Simulation summary

Crystal, Symmetry, Functional, Remark, Highest zone-center phonon frequency [cm-1]
ZrTeHCl, R3m, HSE06+D3, without LO-TO splitting, 1186